Task: estimate the OFR2 result for Cd$_{2}$YAg (space group Imm2).
Answer: density of states within about 0.4 eV of the Fermi level 0.418 states/eV per atom

Q: What does optPBE-vdW give for an IrPt(001) slab (space group I4$_{1}$/amd) (11.6 Å thin film)?
A: The density of states within about 0.2 eV of the Fermi level is 1.393 states/eV per atom.

Task: estimate the TASK result for a two-dimensional (2D) nanosheet of TaFeTe$_{2}$ (space group P3m1) (2-layer stack).
Answer: density of states within about 0.2 eV of the Fermi level 0.255 states/eV per atom, spin polarisation near the Fermi level -99.80 % and largest spin moment on one atom 2.015 μB

Task: estimate the PET-MAD-S 1.6 (machine-learned potential) result for a CaAuSb(11$\bar{2}$0) slab (space group P6$_{3}$mc) (4.6 Å thin film) (remark: doubtful).
Answer: surface energy 0.77 J/m2

Q: What does r2SCAN+rVV10 give for a Pt$_{4}$Ag(001) slab (space group C2/m) (12.0 Å thin film) (remark: doubtful: it includes the strain energy of another functional's geometry)?
A: The surface energy is 2.43 J/m2.

Q: What does GW (G0W0 from r2SCAN) give for B on the N site (site 2 of 2) in silver tricyanomethanide (space group Ima2) (16.7% B-doped)?
A: The calculated gap between filled and empty levels is 2.853 eV.

Q: What does GGA-PBEsol give for a wolframite-type scandium niobate(010) slab (17.0 Å thin film)?
A: The ionization potential is 7.06 eV.

Task: estimate the r²SCAN result for a Pd$_{3}$Au$_{8}$(001) slab (space group C2/m) (9.9 Å thin film).
Answer: density of states within about 0.2 eV of the Fermi level 0.301 states/eV per atom

Q: What does r²SCAN give for neutral antisite Al on the Au sublattice (9-fold site) in Sr$_{2}$Au$_{2}$Al (space group C2/m) (30-atom supercell, referenced to the pure elements)?
A: The formation energy is 1.21 eV.

Task: estimate the r²SCAN result for neutral antisite Ge on the Ni sublattice (next to 6 Ga, 1 Ge and 6 Ni) in Ni$_{4}$Ga$_{3}$Ge (space group R3) (32-atom supercell, referenced to the pure elements).
Answer: formation energy 3.06 eV

Task: estimate the r²SCAN result for a neutral Ca vacancy in SrCaTe$_{4}$ (space group P4/nbm) (24 atoms per supercell).
Answer: mean outward shift of the defect site's first shell of neighbours 0.019 Å and largest shift of a host atom 0.182 Å

Task: estimate the SG4 result for Y$_{8}$FeSb$_{3}$Te$_{2}$Se$_{2}$ (space group C2/m).
Answer: density of states within about 0.4 eV of the Fermi level 0.544 states/eV per atom

Q: What does MACE-MPA-0 (machine-learned potential) give for the (010) surface of Fe3Al2 (space group Fdd2) (12.3 Å film) (remark: doubtful: the cells may differ in a second way, such as a distortion that only some of them made, so their differences needn't come from the stated change)?
A: The surface energy is 1.72 J/m2.

Q: What does r²SCAN give for Ge on the Ga site (site 1 of 2) in BaGa$_{4}$O$_{7}$ (space group Pmn2$_{1}$) (6.25% Ge-doped)?
A: The lattice constant a is 13.12 Å, the lattice constant b is 5.252 Å, the lattice constant c is 5.019 Å, the mean distance from the doped site to its 4 nearest neighbours is 1.769 Å and the change in volume per atom is 1.078 %.

Task: estimate the HSE result for a neutral Pt vacancy (site 3 of 3) in La4Pt3Zn (space group Pmm2) (32-atom cell, from the pure elements) (remark: doubtful: it includes the strain energy of another functional's geometry).
Answer: formation energy 2.96 eV

Q: What does r²SCAN give for the (110) surface of Hf4NO (space group P21/c) (9.3 Å film)?
A: The work function is 3.18 eV.

Q: What does vdW-DF-cx give for a Nb$_{4}$Ni(010) slab (space group Fmmm) (8.6 Å thin film)?
A: The work function is 3.85 eV.

Q: What does GGA-PBEsol give for a (010) film of LuNi (about 8 Å thick, with La for the outermost Lu)?
A: The mean distance to the nearest neighbour is 2.559 Å, the height between the outermost atoms is 6.559 Å and the distance from a replaced site to the nearest atom of the rest of the film is 2.756 Å.

Q: What does r2SCAN+rVV10 give for AgRh$_{3}$Ni$_{3}$Pt$_{2}$ (space group Cm)?
A: The density of states within about 0.4 eV of the Fermi level is 0.999 states/eV per atom, the spin polarisation near the Fermi level is -42.23 % and the largest spin moment on one atom is 1.098 μB.

Q: What does r²SCAN give for Ti on the In site in In$_{2}$GeSiO$_{7}$ (space group Cm) (1-in-6 replacement)?
A: The net spin moment of the cell is 0.926 μB and the largest spin moment on one atom is 0.646 μB.

Task: estimate the GGA-PBEsol result for Mg$_{5}$NiRh$_{5}$P (space group C2/m) (short dopant–dopant distance).
Answer: density of states within about 0.4 eV of the Fermi level 0.331 states/eV per atom and interaction energy of the pair (negative for attraction) 0.095 eV

Task: estimate the r²SCAN result for K$_{2}$HfH$_{4}$F$_{2}$ (space group Amm2) (remark: doubtful: two programs disagree under PBEsol).
Answer: mean distance from F to its nearest neighbour 2.105 Å

Q: What does r²SCAN give for an Au$_{2}$SnBi$_{2}$(010) slab (space group P2$_{1}$/m) (8.6 Å thin film)?
A: The work function is 4.18 eV.

Q: What does GGA-PBEsol give for a Ca$_{4}$MgTe$_{5}$(11$\bar{2}$0) slab (space group R$\bar{3}$m) (8.8 Å thin film)?
A: The calculated band gap is 1.59 eV.